We ran HSE06 + spin-orbit coupling on electron carriers in SrCuScTe₂S (space group Cmcm) and found that its thermopower at 300 K for a doping level of 1e+18 cm⁻³ is -396 μV K⁻¹, its thermopower at 300 K for a doping level of 1e+19 cm⁻³ is -207 μV K⁻¹ and its thermopower at 300 K for a doping level of 1e+20 cm⁻³ is -68 μV K⁻¹.
We ran r2SCAN + spin-orbit coupling on electron carriers in Na₂ZnS₂ (space group Ibam) and found that its thermopower at 300 K for a doping level of 1e+18 cm⁻³ is -328 μV K⁻¹, its thermopower at 300 K for a doping level of 1e+19 cm⁻³ is -147 μV K⁻¹ and its thermopower at 300 K for a doping level of 1e+20 cm⁻³ is -40 μV K⁻¹.
We ran HSE06 + spin-orbit coupling on electron carriers in dolomite calcium magnesium carbonate and found that its thermopower at 300 K for a doping level of 1e+18 cm⁻³ is -588 μV K⁻¹, its thermopower at 300 K for a doping level of 1e+19 cm⁻³ is -390 μV K⁻¹, its thermopower at 300 K for a doping level of 1e+20 cm⁻³ is -198 μV K⁻¹ and its thermopower at 300 K for a doping level of 1e+21 cm⁻³ is -66 μV K⁻¹.
When electron carriers in Sr₂(CN₂)Cl₂ (space group C2/m) is calculated with HSE06 + spin-orbit coupling, the thermopower at 300 K for a doping level of 1e+18 cm⁻³ is -402 μV K⁻¹, the thermopower at 300 K for a doping level of 1e+19 cm⁻³ is -212 μV K⁻¹ and the thermopower at 300 K for a doping level of 1e+20 cm⁻³ is -66 μV K⁻¹.
When holes in ordered Hg₀.₅Zn₀.₅Te (space group Pmn2₁) is calculated with HSE06 + spin-orbit coupling, the thermopower at 300 K for a doping level of 1e+18 cm⁻³ is 349 μV K⁻¹, the thermopower at 300 K for a doping level of 1e+19 cm⁻³ is 176 μV K⁻¹, the thermopower at 300 K for a doping level of 1e+20 cm⁻³ is 72 μV K⁻¹ and the thermopower at 300 K for a doping level of 1e+21 cm⁻³ is 27 μV K⁻¹.
We ran r2SCAN + spin-orbit coupling on electrons in CuGaSnSe4 (space group I-4) (remark: The undoped crystal's own electrons and holes change the coefficient by 10 μV/K or more up to 10¹⁸ per cm³ at 900 K, and the second set's often at heavier doping and lower temperature too. Those values hang on the gap, and on giving electrons and holes the same relaxation time. r2SCAN usually makes a gap too narrow. HSE06 gives these bands a gap of 1.31 eV) and found that its thermopower at 300 K for a doping level of 1e+18 cm⁻³ is -245 μV K⁻¹, its thermopower at 300 K for a doping level of 1e+19 cm⁻³ is -93 μV K⁻¹ and its thermopower at 300 K for a doping level of 1e+20 cm⁻³ is -60 μV K⁻¹.
We ran r2SCAN + spin-orbit coupling on electron carriers in Ta₂PdS₆ (space group C2/m) (remark: The undoped crystal's own electrons and holes change the coefficient by 10 μV/K or more up to 10²⁰ per cm³ at 300 K, up to 10²⁰ at 600 K and up to 10²¹ at 900 K, and the second set's often at heavier doping and lower temperature too. Those values hang on the overlap, and on giving electrons and holes the same relaxation time. r2SCAN can close a real gap. HSE06 gives these bands a gap of 0.32 eV) and found that its thermopower at 300 K for a doping level of 1e+18 cm⁻³ is -22 μV K⁻¹, its thermopower at 300 K for a doping level of 1e+19 cm⁻³ is -30 μV K⁻¹, its thermopower at 300 K for a doping level of 1e+20 cm⁻³ is -83 μV K⁻¹ and its thermopower at 300 K for a doping level of 1e+21 cm⁻³ is -36 μV K⁻¹.
We ran r2SCAN + spin-orbit coupling on holes in YBi(AsO₄)₂ (space group I4̄m2) and found that its thermopower at 300 K for a doping level of 1e+18 cm⁻³ is 574 μV K⁻¹, its thermopower at 300 K for a doping level of 1e+19 cm⁻³ is 377 μV K⁻¹, its thermopower at 300 K for a doping level of 1e+20 cm⁻³ is 192 μV K⁻¹ and its thermopower at 300 K for a doping level of 1e+21 cm⁻³ is 47 μV K⁻¹.
We ran r2SCAN + spin-orbit coupling on holes in NdBr3 (space group Cmcm) and found that its thermopower at 300 K for a doping level of 1e+18 cm⁻³ is 512 μV K⁻¹, its thermopower at 300 K for a doping level of 1e+19 cm⁻³ is 316 μV K⁻¹, its thermopower at 300 K for a doping level of 1e+20 cm⁻³ is 141 μV K⁻¹ and its thermopower at 300 K for a doping level of 1e+21 cm⁻³ is 42 μV K⁻¹.
When holes in NaBS₂O₈ (space group P2/c) is calculated with r2SCAN + spin-orbit coupling (remark: The holes are so heavy that they may hop rather than move in bands, which the calculation assumes), the thermopower at 300 K for a doping level of 1e+18 cm⁻³ is 671 μV K⁻¹, the thermopower at 300 K for a doping level of 1e+19 cm⁻³ is 473 μV K⁻¹, the thermopower at 300 K for a doping level of 1e+20 cm⁻³ is 277 μV K⁻¹ and the thermopower at 300 K for a doping level of 1e+21 cm⁻³ is 102 μV K⁻¹.
We ran HSE06 + spin-orbit coupling on electrons in ZnGaAsS (space group R3m) and found that its thermopower at 300 K for a doping level of 1e+18 cm⁻³ is -243 μV K⁻¹, its thermopower at 300 K for a doping level of 1e+19 cm⁻³ is -88 μV K⁻¹ and its thermopower at 300 K for a doping level of 1e+20 cm⁻³ is -37 μV K⁻¹.
When electron carriers in alpha'-strontium orthosilicate (space group Pnma) is calculated with HSE06 + spin-orbit coupling, the thermopower at 300 K for a doping level of 1e+18 cm⁻³ is -385 μV K⁻¹, the thermopower at 300 K for a doping level of 1e+19 cm⁻³ is -196 μV K⁻¹ and the thermopower at 300 K for a doping level of 1e+20 cm⁻³ is -60 μV K⁻¹.
We ran r2SCAN + spin-orbit coupling on holes in NaPt₃O₄ (space group Pm3̄n) (remark: The undoped crystal's own electrons and holes change the coefficient by 10 μV/K or more up to 10²¹ per cm³ at 300 K, up to 10²¹ at 600 K and up to 10²¹ at 900 K, and the second set's often at heavier doping and lower temperature too. Those values hang on the overlap, and on giving electrons and holes the same relaxation time. r2SCAN can close a real gap) and found that its thermopower at 300 K for a doping level of 1e+18 cm⁻³ is 4 μV K⁻¹, its thermopower at 300 K for a doping level of 1e+19 cm⁻³ is 4 μV K⁻¹, its thermopower at 300 K for a doping level of 1e+20 cm⁻³ is 3 μV K⁻¹ and its thermopower at 300 K for a doping level of 1e+21 cm⁻³ is 1 μV K⁻¹.
We ran HSE06 + spin-orbit coupling on holes in Y₃CuGeSe₇ (space group P6₃) and found that its thermopower at 300 K for a doping level of 1e+18 cm⁻³ is 471 μV K⁻¹, its thermopower at 300 K for a doping level of 1e+19 cm⁻³ is 275 μV K⁻¹, its thermopower at 300 K for a doping level of 1e+20 cm⁻³ is 112 μV K⁻¹ and its thermopower at 300 K for a doping level of 1e+21 cm⁻³ is 40 μV K⁻¹.
We ran r2SCAN + spin-orbit coupling on holes in ordered InAs₀.₂₅P₀.₇₅ (space group P4̄3m) (remark: The undoped crystal's own electrons and holes change the coefficient by 10 μV/K or more up to 10¹⁸ per cm³ at 900 K, and the second set's often at heavier doping and lower temperature too. Those values hang on the gap, and on giving electrons and holes the same relaxation time. r2SCAN usually makes a gap too narrow. HSE06 gives these bands a gap of 1.10 eV) and found that its thermopower at 300 K for a doping level of 1e+18 cm⁻³ is 482 μV K⁻¹, its thermopower at 300 K for a doping level of 1e+19 cm⁻³ is 289 μV K⁻¹, its thermopower at 300 K for a doping level of 1e+20 cm⁻³ is 134 μV K⁻¹ and its thermopower at 300 K for a doping level of 1e+21 cm⁻³ is 45 μV K⁻¹.
We ran r2SCAN + spin-orbit coupling on electrons in Cd2P3I (space group C2/c) and found that its thermopower at 300 K for a doping level of 1e+18 cm⁻³ is -398 μV K⁻¹, its thermopower at 300 K for a doping level of 1e+19 cm⁻³ is -208 μV K⁻¹, its thermopower at 300 K for a doping level of 1e+20 cm⁻³ is -70 μV K⁻¹ and its thermopower at 300 K for a doping level of 1e+21 cm⁻³ is -40 μV K⁻¹.
When electron carriers in RbF·H₂O (space group Pnma) is calculated with r2SCAN + spin-orbit coupling, the thermopower at 300 K for a doping level of 1e+18 cm⁻³ is -406 μV K⁻¹, the thermopower at 300 K for a doping level of 1e+19 cm⁻³ is -215 μV K⁻¹ and the thermopower at 300 K for a doping level of 1e+20 cm⁻³ is -69 μV K⁻¹.
We ran HSE06 + spin-orbit coupling on holes in ZnGaAlSe₄ (space group I4̄) and found that its thermopower at 300 K for a doping level of 1e+18 cm⁻³ is 542 μV K⁻¹, its thermopower at 300 K for a doping level of 1e+19 cm⁻³ is 346 μV K⁻¹, its thermopower at 300 K for a doping level of 1e+20 cm⁻³ is 166 μV K⁻¹ and its thermopower at 300 K for a doping level of 1e+21 cm⁻³ is 60 μV K⁻¹.
When holes in nevskite (bismuth monoselenide) is calculated with r2SCAN + spin-orbit coupling (remark: The undoped crystal's own electrons and holes change the coefficient by 10 μV/K or more up to 10²⁰ per cm³ at 300 K, up to 10²⁰ at 600 K and up to 10²¹ at 900 K, and the second set's often at heavier doping and lower temperature too. Those values, of which some even have their sign reversed, hang on the overlap, and on giving electrons and holes the same relaxation time. r2SCAN can close a real gap. HSE06 gives these bands no gap), the thermopower at 300 K for a doping level of 1e+18 cm⁻³ is -26 μV K⁻¹, the thermopower at 300 K for a doping level of 1e+19 cm⁻³ is -17 μV K⁻¹, the thermopower at 300 K for a doping level of 1e+20 cm⁻³ is 53 μV K⁻¹ and the thermopower at 300 K for a doping level of 1e+21 cm⁻³ is 4 μV K⁻¹.
When electron carriers in orthorhombic cesium alanate is calculated with HSE06 + spin-orbit coupling, the thermopower at 300 K for a doping level of 1e+18 cm⁻³ is -646 μV K⁻¹, the thermopower at 300 K for a doping level of 1e+19 cm⁻³ is -449 μV K⁻¹, the thermopower at 300 K for a doping level of 1e+20 cm⁻³ is -259 μV K⁻¹ and the thermopower at 300 K for a doping level of 1e+21 cm⁻³ is -91 μV K⁻¹.
When electron carriers in Cs₃AuGe₄ (space group Pmmn) is calculated with r2SCAN + spin-orbit coupling (remark: The undoped crystal's own electrons and holes change the coefficient by 10 μV/K or more up to 10¹⁸ per cm³ at 900 K, and the second set's often at heavier doping and lower temperature too. Those values hang on the gap, and on giving electrons and holes the same relaxation time. r2SCAN usually makes a gap too narrow. HSE06 gives these bands a gap of 1.24 eV), the thermopower at 300 K for a doping level of 1e+18 cm⁻³ is -514 μV K⁻¹, the thermopower at 300 K for a doping level of 1e+19 cm⁻³ is -318 μV K⁻¹, the thermopower at 300 K for a doping level of 1e+20 cm⁻³ is -137 μV K⁻¹ and the thermopower at 300 K for a doping level of 1e+21 cm⁻³ is -31 μV K⁻¹.
We ran HSE06 + spin-orbit coupling on holes in Sc2(SeO3)3 (space group P63/m) (remark: The holes are so heavy that they may hop rather than move in bands, which the calculation assumes) and found that its thermopower at 300 K for a doping level of 1e+18 cm⁻³ is 774 μV K⁻¹, its thermopower at 300 K for a doping level of 1e+19 cm⁻³ is 575 μV K⁻¹, its thermopower at 300 K for a doping level of 1e+20 cm⁻³ is 376 μV K⁻¹ and its thermopower at 300 K for a doping level of 1e+21 cm⁻³ is 173 μV K⁻¹.
When holes in TlTbS₂ (space group R3̄m) is calculated with HSE06, the thermopower at 300 K for a doping level of 1e+18 cm⁻³ is 363 μV K⁻¹, the thermopower at 300 K for a doping level of 1e+19 cm⁻³ is 177 μV K⁻¹ and the thermopower at 300 K for a doping level of 1e+20 cm⁻³ is 53 μV K⁻¹.
We ran HSE06 + spin-orbit coupling on electron carriers in CaMg₃Si₄O₁₂ (space group C2) and found that its thermopower at 300 K for a doping level of 1e+18 cm⁻³ is -394 μV K⁻¹, its thermopower at 300 K for a doping level of 1e+19 cm⁻³ is -204 μV K⁻¹ and its thermopower at 300 K for a doping level of 1e+20 cm⁻³ is -64 μV K⁻¹.